O substituting for N in Sc3SnN2 (space group P63/mmc) (1 in 12) was studied in SG4, where its D(E) averaged from about 0.4 eV below to about 0.4 eV above E$_F$ equals 0.272 states/eV per atom. orthorhombic Mg-Ni-In compound MgNiIn (space group Pnma, #62) was studied in HSE06, where its D(E) averaged from about 0.4 eV below to about 0.4 eV above E$_F$ equals 0.365 states/eV per atom. Within HSE06, tetragonal strontium rhodium phosphide SrRh$_2$P$_2$ (space group I4/mmm, #139) is found to have a D(E) averaged from about 0.4 eV below to about 0.4 eV above E$_F$ of 0.458 states/eV per atom. A phosphorus atom occupying an arsenic lattice site in hexagonal lanthanum platinum arsenide LaPtAs (space group P6$_3$/mmc, #194) (1/12 substitution) was studied in HSEsol, where its D(E) averaged from about 0.4 eV below to about 0.4 eV above E$_F$ equals 0.234 states/eV per atom.